Calculated properties

According to r2SCAN+rVV10, the etch step (*Ge)2(*GeCl)SiCl + Cl(g) → (*Ge)(*GeCl)SiCl2 + *Ge• (Cl• breaking the Si-Ge back bond, from the Si side) on Si0.5Ge0.5(100)-(2×1), with one Cl on each dimer atom (at a site where one Si atom starts bonded to Cl at 2.04, Ge at 2.38, Ge at 2.39, Ge at 2.46 Å, 1.22 nm² cell) (remark: a structure isn't fully relaxed; its electronic state is in doubt; one random arrangement of the alloy; without the halogen atom's spin-orbit coupling) has a zero-point vibrational energy correction to the reaction energy, separated reactants to product of 0.02 eV. According to r2SCAN+rVV10, the etch step *RuCl + *Cl → RuCl2(g) (the Ru is an adatom, and takes Cl from the terrace) on RuAl(110) surface carrying 6.0 Cl atoms per nm² on its terrace (1.00 nm² cell) (remark: its electronic state is in doubt; r2SCAN+rVV10's magnetism here may be an artefact; the open-shell product is less sure) has a ZPVE correction to the reaction energy to the isolated products of -0.04 eV. At the r2SCAN+rVV10 level, the reaction Si-O + HCl → Si-Cl + H-O of one molecule with one Si-O bond in Zn<sub>2</sub>SiO<sub>4</sub> (amorphous) (at one 1.66 Å bond picked for a low transition state and for a low product, with the attacked Si bonded to 4 O, and the leaving O to 1 Si and 2 Zn at angles of 125° and 130° to the bond) (remark: a learned potential made the glass; other bonds change too; the molecule splits at another bond first) shows a ZPE(products) − ZPE(free reactant molecule) − ZPE(empty glass) of 0.15 eV. According to r2SCAN+rVV10, the etch step *PH2 + *PH → *P + PH3(g) (PH3 forming from PH2 and a neighbouring PH; once the site has reacted with 3 HCl) on uncovered GaP (110) crystal face (1.25 nm² cell) (remark: the initial surface may have a lower form; the product's form varies between like surfaces) has a ZPVE correction to the reaction energy with the products desorbed and separated of -0.09 eV. At the r2SCAN+rVV10 level, the reaction Si-O + HCl → Si-Cl + H-O of one molecule with one Si-O bond in MgSiO<sub>3</sub> (amorphous) (at one 1.6 Å bond picked as typical, with the attacked Si bonded to 4 O, and the leaving O to 1 Si and 2 Mg at angles of 103° and 137° to the bond) (remark: a learned potential made the glass; other bonds change too; the molecule splits at another bond first; counted from a lower form of the glass) shows a ZPE(products) − ZPE(free reactant molecule) − ZPE(empty glass) of 0.15 eV. According to r2SCAN+rVV10, the etch step (*Si)(*SiH)2SiH + H2O2(g) → (*Si)(*SiH)SiH(OH) + *SiH(OH) (H2O2 breaking the Si-Si chain bond) on Si(110) surface with each topmost Si atom bonded to one H atom (1.25 nm² cell) has a change in zero-point energy from the separated reactants to the product of 0.08 eV. According to r2SCAN+rVV10, the etch step *ZnF2 + *O + HF(g) + HF(g) → *ZnF2-F + *O-H + HF(g), where F is shared with Zn and Zn (HF splitting its H-F bond over ZnF2 and O, with a second HF as the proton's relay) on fluorinated wz-ZnO(0001), 5.6 bridging F/nm² (1.08 nm² cell) (remark: other bonds change too; the polar slab has an unscreened field; the product isn't quite the equation's) has a zero-point energy correction to the reaction energy from separated reactants to separated products of 0.11 eV. At the r2SCAN+rVV10 level, the ligand transfer F* + Hacac → acac* + HF, which hands acac to a top Al atom (originally bonded to 5 F) on amorphous AlF3 (1.39 nm² cell) (remark: one site of one small amorphous model; the product has a lower form) shows a zero-point energy correction to the reaction energy, from separated reactants to separated products of -0.10 eV. According to r2SCAN+rVV10, the etch step (*As)2(*AsH)GaCl → the surface without it + GaCl(g) (GaCl leaving; once the site has reacted with 1 HCl) on bare GaAs(110) (1.35 nm² cell) has a ZPVE correction to the reaction energy with the products desorbed and separated of -0.06 eV. At the r2SCAN+rVV10 level, the reaction O-Zr(NMe2)3* + OH → O-Zr(NMe2)2(OH)* + NMe2 (ligand's substitution by a radical; following O-H* + Zr(NMe2)4 → O-Zr(NMe2)3* + HNMe2; the grafted Zr is bonded to one O and one OH of the surface) on alpha-cristobalite SiO<sub>2</sub> (101) surface, single silanol coverage 4.9 /nm² (1.63 nm² cell) (remark: the starting surface has a lower form) shows a zero-point energy correction to the reaction energy from the separated reactants to the separated products of 0.00 eV. At the r2SCAN+rVV10 level, the etch step *RuO2 + *F → RuO2F(g) (the Ru is an adatom, and takes F from the terrace) on F-covered Ru(10-10) (1.1 F atoms per nm² on the terrace) (0.92 nm² cell) (remark: r2SCAN+rVV10's magnetism here may be an artefact; the open-shell product is less sure) shows a ZPVE correction to the reaction energy to the isolated products of -0.03 eV. According to r2SCAN+rVV10, the etch step (*Ge)2GeBr2 + F(g) → (*Ge)GeBr2F + *Ge• (F• breaking the Ge-Ge back bond; once the site has reacted with 1 Br2) on Br-terminated Ge(111) with one Br per top-layer Ge atom (1.25 nm² cell) (remark: an adsorbed atom starts beneath the surface; includes the strain of a crowded layer; other bonds change too) has a zero-point vibrational energy correction to the reaction energy, separated reactants to product of 0.04 eV. According to r2SCAN+rVV10, the reaction In-O + H2 → In-H + H-O of one molecule with one In-O bond in In<sub>2</sub>O<sub>3</sub> (amorphous) (at one 2.05 Å bond picked for a low product, with the attacked In bonded to 5 O, and the leaving O to 3 In at angles of 100° and 141° to the bond) (remark: a learned potential made the glass; other bonds change too; reducing the cations instead may be far more favourable; the attacked bond doesn't fully break) has a ZPE(products) − ZPE(free reactant molecule) − ZPE(empty glass) of 0.19 eV. According to r2SCAN+rVV10, the reaction Si-O + HCl → Si-Cl + H-O of one molecule with one Si-O bond in amorphous SiOₓ with x = 1.5 (modelled as Si44O66) (at one 1.63 Å bond picked as typical, with the attacked Si bonded to 3 O and 1 Si, and the leaving O to 2 Si at an angle of 146° to the bond) (remark: the glass is a bond-switching model; the attacked bond doesn't fully break) has a ZPE(products) − ZPE(free reactant molecule) − ZPE(empty glass) of 0.14 eV. According to r2SCAN+rVV10, the reaction Ti-O + HBr → Ti-Br + H-O of one molecule with one Ti-O bond in amorphous TiO2 (at one 1.77 Å bond picked as typical, with the attacked Ti bonded to 6 O, and the leaving O to 2 Ti at an angle of 155° to the bond) (remark: a learned potential made the glass; other bonds change too; the molecule splits at another bond first; the attacked bond doesn't fully break) has a ZPE(products) − ZPE(free reactant molecule) − ZPE(empty glass) of 0.19 eV. At the r2SCAN+rVV10 level, the reaction GaCl2* + H* → GaCl* + HCl(g) (elimination from an adsorbed fragment; the group's Cl leaves with the other site's H) at two bonded surface atoms (In-H and N-GaCl2) on otherwise unpassivated InN(10-10) surface (1.61 nm² cell) (remark: the surface rearranged as it relaxed) shows a zero-point correction to ΔE<sub>rxn</sub>, to the separated products of -0.03 eV.